Computed values

CuS2TaO7 (Cmcm)
functional: r2SCAN+D3(BJ)
hole effective mass (harmonic mean over directions): 5.756 m₀
median of the energy distribution of optical transitions: 7.350 eV

CoAg3Cu2 (C2/m, No. 12), spins parallel
functional: DFT-PBEsol
largest on-site spin moment: 1.510 μB
DOS near E_F (about ±0.4 eV): 0.704 states/eV per atom
near-E_F spin polarization: -56.10 %

Na2TeF6 (P312, No. 149)
functional: DSH
median of the energy distribution of optical transitions: 12.71 eV

B2 WMo (Pm-3m), +1% biaxial strain in the (001) plane
functional: optB88-vdW
DOS near E_F (about ±0.2 eV): 0.521 states/eV per atom
average Fermi velocity: 6.211 10⁵ m/s
elastic strain energy: 5.155 meV/atom
average in-plane normal stress (+ tensile, − compressive): 5.247 GPa

LiICl2 (P63/mmc)
functional: DFT-r2SCAN
hole effective mass (harmonic mean over directions): 0.926 m₀
median of the energy distribution of optical transitions: 6.450 eV

TiNbAl6 (Cmme, No. 67), at 6 GPa
functional: MACE-MPA-0 (machine-learned potential)
V/N: 14.9 Å³ per atom

MgHg5Te6 (P3m1, No. 156)
functional: MN15
calculated direct gap E_g,dir: 0.641 eV

La5CoSn (P4/mmm), -1.2% biaxial strain in the (001) plane
functional: MACE-MPA-0 (machine-learned potential)
V/N: 29.1 Å³ per atom

36H-SiC (P3m1)
functional: DFT-PBEsol
E_f: -0.27 eV per atom
measured: SiC (cubic, beta, F-43m): formation enthalpy -65.3 kJ/mol (298.15 K)

RbAuF6 (R-3m, No. 166)
functional: optB88-vdW
hole effective mass (harmonic mean over directions): 3.823 m₀

C11H7AuIN (P-1)
functional: r2SCAN+D3(BJ)
frequency of the lowest Γ-point optical mode (negative values denote imaginary frequencies): 22.07 cm-1

ZrPt6Ag (P4/mmm, No. 123), +2.4% biaxial strain in the (001) plane, other dimensions held
functional: WC
DOS near E_F (about ±0.2 eV): 0.949 states/eV per atom